Compound  System  Functional  Remark  Net s spin on the atom (in its PAW sphere) [electrons]  Net p spin on the atom (in its PAW sphere) [electrons]  Net d spin on the atom (in its PAW sphere) [electrons]
amorphous InGaZnO4  Ga atom (neighbours O at 1.82, 1.88 and 1.90 Å; nearest metal Zn at 2.80 Å; 3.0 Å from the defect) with the most spin in its sphere at an O vacancy holding one H (charge 0; as H on metal; the missing O was bonded to 2 Ga and 1 Zn; nearest metals Ga at 1.9 Å, Zn at 2.5 Å, Ga at 2.9 Å, Ga at 3.0 Å and In at 3.6 Å)  LAK on r²SCAN geometries  a learned potential made the glass; this form is never the stable one in HSE06  0.116  0.118  0.003
Ga2O3 with an amorphous structure  Ga atom (neighbours O at 1.81, 1.84, 1.86 and 1.95 Å; H at 1.94 Å; nearest metal Ga at 3.18 Å; 1.94 Å from the defect) at interstitial H (charge 0; as H on metal; nearest metals Ga at 1.8 Å, Ga at 1.9 Å, Ga at 2.4 Å, Ga at 2.9 Å and Ga at 3.0 Å)  HSE06 on r²SCAN geometries  a learned potential made the glass; the structure isn't a minimum in HSE06; this form is never the stable one in HSE06  -0.003  -0.003  0.006